SiF$_{2}$I$_{2}$* ⟶ SiF$_{2}$I* + I* at the Si-terminated (011) facet of PtSi (lattice constants b < a < c); rev-vdW-DF2 (remark: this method missed its lab check; the barrier may be too low, as DFT didn't follow the whole path); activation barrier from the adsorbed reactant 0.21 eV; energy of the transition state relative to the gas-phase reactant -0.28 eV
CH$_{3}$CHCH$_{2}$* → CH$_{3}$CHCH* + H* on the Mo/N-terminated β-Mo$_{2}$N(001) surface; r²SCAN+rVV10//rev-vdW-DF2 (remark: not checked against measurements); reaction energy (each species adsorbed separately) -0.07 eV
hydroxylated monoclinic ZrO$_{2}$($\bar{1}$11) with 4.5 bridging OH nm⁻², reaction O-H* + Si(nPr)(OMe)3 → O-Si(nPr)(OMe)2* + MeOH (Si(nPr)(OMe)3 = trimethoxy(propyl)silane), 1.33 nm² cell, gas at 10 Pa; transition-state theory on r²SCAN+rVV10 (remark: this method missed its lab check on sticking probabilities; includes a rearrangement of the surface); log10 of the net rate per site in s⁻¹, ignoring competing reactions (150 °C) 4.3; log10 of the net rate per site in s⁻¹, ignoring competing reactions (250 °C) 4.3; log10 of the net rate per site in s⁻¹, ignoring competing reactions (350 °C) 4.2; log10 of the net rate per site in s⁻¹, ignoring competing reactions (450 °C) 4.1
gas-phase reaction MgMeCl → MgCl + Me; a collision-limit estimate on CCSD(T)//PBE0-D3(BJ) (remark: not checked against measurements); log10 of an upper bound on the high-pressure rate constant in s⁻¹ (200 °C) -12.1; log10 of an upper bound on the high-pressure rate constant in s⁻¹ (300 °C) -6.9; log10 of an upper bound on the high-pressure rate constant in s⁻¹ (400 °C) -3.3
Ce-substituted Pca2₁ ZrO$_{2}$, 6.25% of cation sites, (111) film at +3% biaxial strain, one quasi-random Zr30Ce2O64 cell, uniform polarization reversal with the polar and spacer layers swapping roles; r²SCAN+rVV10; volume per cation site (at the transition state) 35.32 Å³; calculated band gap (at the transition state) 2.5 eV
gas-phase dissociative ionization e⁻ + TiCl(NMe2)2 → TiCl(NMe2)⁺ + NMe2 + 2 e⁻; r²SCAN-D4//ωB97X-D3(BJ) (remark: not checked against measurements); thermochemical threshold energy at 0 K 10.10 eV
Si(100)-(2×1), with one F on each dimer atom, etch step (*Si)CF3 + HF(g) → *SiF + CHF3(g) (HF breaking the last C-Si back bond; once the site has reacted with 2 F2; C in place of the reacting Si atom), 1.18 nm² cell; transition-state theory on HSE06-D3(BJ)//r²SCAN+rVV10 with a CCSD(T) cluster correction (remark: r2SCAN+rVV10 missed its lab check on barriers); log10 of the rate of crossing the barrier in s⁻¹ (from the gas at 1 Torr, per free site, 25 °C) -29.5; log10 of the rate of crossing the barrier in s⁻¹ (from the gas at 1 Torr, per free site, 250 °C) -15.4; log10 of the rate of crossing the barrier in s⁻¹ (from the gas at 1 Torr, per free site, 600 °C) -7.8; log10 of the rate constant of crossing the barrier in s⁻¹ (from the adsorbed state, 25 °C) -23.4; log10 of the rate constant of crossing the barrier in s⁻¹ (from the adsorbed state, 250 °C) -7.9
Cu$_{2}$O(100) with 5.6 bridging OH per 100 Å² (model for the native oxide on copper), reaction Ru(tmm)(CO)3 → Ru(tmm)(CO)2* + CO (Ru(tmm)(CO)3 = tricarbonyl(trimethylenemethane)ruthenium) at a full inhibitor layer of butanethiol (bound by BuSH + OH* → C4H9S* + H2O; 5.6 per nm²), less one molecule per cell,, 1.43 nm² cell; HSE06-D3(BJ)//r²SCAN+rVV10 (remark: not checked against measurements; from a constrained structure, not a true saddle); transition-state energy (relative to the separated reactants) 3.64 eV; activation barrier (from the adsorbed state) 4.17 eV; shift of the transition-state energy by the inhibitor (inhibited less uninhibited surface, each at its best site) 2.61 eV
zincite (ZnO), pair made of an Al-for-Zn substitution and a N-for-O substitution, charge 0, atom: O with 1 Al at 1.81 Å and 3 Zn at 2.01 to 2.05 Å, 1.8 Å from the defect; r²SCAN ΔSCF (remark: such values missed their lab check); core-level O 1s binding-energy shift (relative to the perfect crystal) 0.52 eV; initial-state part of the O 1s shift (relative to the perfect crystal) 0.31 eV; final-state (screening) part of the O 1s shift (relative to the perfect crystal) 0.21 eV
bixbyite In$_{2}$O$_{3}$ (Ia$\bar{3}$), Co-for-In substitution, charge +1, spin 1/2, on the In site with 6 O at a mean 2.18 Å, about S6 symmetry, nucleus: In with 6 O at 2.14 to 2.23 Å, 6.35 Å from the atom with the most spin, mean of 6 alike; DFT-HSE06 (remark: the isotropic part lacks core polarization); principal ¹¹⁵In hyperfine value (smallest in size) 1.49 MHz; principal ¹¹⁵In hyperfine value (middle in size) 1.55 MHz; principal ¹¹⁵In hyperfine value (largest in size) 1.73 MHz
N on O's site in amorphous InGaZnO4 of low density (4.75 g/cm³), at an O site originally bonded to Ga at 1.88 Å, Zn at 2.01 Å, In at 2.26 Å, In at 2.45 Å; DFT-HSE06 (remark: a learned potential made the glass; not checked against measurements, and a related check on crystals missed; one site in one model); reaction energy of filling the O vacancy (negative if favourable) (from ½N2, charge 0 when empty and -1 when filled, Fermi level at the conduction band minimum) -0.64 eV; reaction energy of filling the O vacancy (negative if favourable) (from ½N2, charge +2 when empty and -1 when filled, Fermi level at the conduction band minimum) -0.78 eV
S-adsorbed NiAl(110) (θ = 4.3 S/nm², initially adsorbate-free surface), reaction 1/2 S2(g) → S(surface), 0.92 nm² cell; rev-vdW-DF2//r²SCAN+rVV10 (remark: r2SCAN+rVV10 missed its lab check); mean reaction energy (from zero up to this coverage) -2.41 eV; mean reaction energy (from 1.1 per nm² up to this coverage) -2.39 eV
Pt-for-Te substitution in a freestanding 2H-phase MoTe$_{2}$ monolayer; r²SCAN+rVV10 (remark: such values missed their lab check); transition level above valence band (+1/0) -0.17 eV; transition level below conduction band (+1/0) 1.34 eV; transition level relative to the vacuum level (+1/0) -5.24 eV; transition level above valence band (0/-1) 1.08 eV; transition level below conduction band (0/-1) 0.09 eV; transition level relative to the vacuum level (0/-1) -4.00 eV
baddeleyite-type HfO$_{2}$, pair made of a La-for-Hf substitution and a vacant O site, charge -2, spin 1/2, on the O site with 3 Hf at a mean 2.08 Å, about C1 symmetry, nucleus: Hf with 7 O at 2.05 to 2.24 Å, 3.53 Å from the atom with the most spin; DFT-HSE06 (remark: hardly checked against measurements for such a metal; the orbital term is left out, and may be large; the isotropic part lacks core polarization); isotropic ¹⁷⁷Hf hyperfine coupling a 14.6 MHz; axial ¹⁷⁷Hf hyperfine coupling b (A∥ = a + 2b) 0.58 MHz
HfSiO4 (I41/amd), As on Hf's site; r²SCAN with HSE06 band edges (remark: this method missed its lab check); highest stable charge 1 e; lowest stable charge -3 e
Co at the Σ5 (310)[001] symmetric tilt grain boundary in fcc Ir, substituting for Ir 2.9 Å from the boundary plane, one solute atom per 0.94 nm²; DFT-r2SCAN (remark: this method missed its lab check); segregation energy from a substitutional site in bulk Ir (negative if bound) -0.01 eV
Ca–In pair (neutral atoms, isolated), lowest electronic state found; scalar-relativistic r²SCAN; energy of the next electron configuration found above the lowest (0.4 Å apart) 0.50 eV; energy of the next electron configuration found above the lowest (0.45 Å apart) 0.20 eV; energy of the next electron configuration found above the lowest (0.5 Å apart) 0.04 eV; energy of the next electron configuration found above the lowest (0.7 Å apart) 0.35 eV; energy of the next electron configuration found above the lowest (0.8 Å apart) 0.36 eV; energy of the next electron configuration found above the lowest (0.9 Å apart) 0.39 eV
gas-phase dissociative electron attachment e⁻ + SbPhCl2 → SbPhCl⁻ + Cl; r²SCAN-D4//ωB97X-D3(BJ) (remark: not checked against measurements); thermochemical threshold energy at 0 K 1.70 eV
Ni2Al3 (P-3m1), Si on Ni's site; LAK + defect scattering theory (remark: not checked against measurements); residual resistivity in the dilute limit (averaged over directions) 12.0 μΩ cm per at.%
amorphous form of Ga$_{2}$O$_{3}$, O atom (bonded to 4 Ga; 2.77 Å from the defect) at an O vacancy holding one H (charge -1; as H on metal; the missing O was bonded to 3 Ga; nearest metals Ga at 1.6 Å, Ga at 1.6 Å, Ga at 2.1 Å, Ga at 3.3 Å and Ga at 3.4 Å); DFT-r2SCAN (remark: such values missed their lab check; a learned potential made the glass; metals trap two of the electrons, and in HSE06 such forms are almost never as stable as charge +1); quadrupole coupling C_Q of ¹⁷O -3.06 MHz; field-gradient asymmetry η 0.10
the second intermediate in the aqueous cleavage of the Si-O bond of Si(OSiH3)F2-OSiH3 (a cluster model of SiO2) by H2PO4⁻, 3 further explicit waters, etchant at 1 mol/L, associative path; at this point: adduct; B3LYP-D4/C-PCM; Si-O distance (bond to the leaving group) 1.716 Å
α-Al$_{2}$O$_{3}$ (R$\bar{3}$c), Si-for-Al substitution, charge -1; DFT-r2SCAN; Bader charge of O (mean over 3 atoms 1.7 Å from the defect's centre) -1.69 e; Bader charge of O (mean over 3 atoms 2.6 Å from the defect's centre) -1.64 e; Bader charge of Al (mean over 3 atoms 2.9 Å from the defect's centre) 2.51 e; Bader charge of Al (mean over 2 atoms 3.0 Å from the defect's centre) 2.49 e; Bader charge of O (mean over 3 atoms 3.1 Å from the defect's centre) -1.68 e; Bader charge of Al (one atom 3.1 Å from the defect's centre) 2.52 e
CHCC(a) → CCC(a) + H(a) on the Ni(111) facet; r²SCAN+rVV10//rev-vdW-DF2 (remark: not checked against measurements); reaction energy (each species adsorbed separately) 0.37 eV
first transition state in the aqueous cleavage of the Si-C bond of Si(OSiH3)(OH)2-CH3 (a cluster model of a low-k organosilicate) by HF, 3 further explicit waters, etchant at 1 mol/L, associative path; at this point: Si-F forms and 4 H transfers; ωB97M-V/SMD//B3LYP-D4; Si-C Wiberg bond order (bond to the leaving group) 0.80; intrinsic atomic orbital charge on the central Si 1.82 e; intrinsic atomic orbital charge on the leaving C -0.93 e; Si-F Wiberg bond order (forming bond) 0.15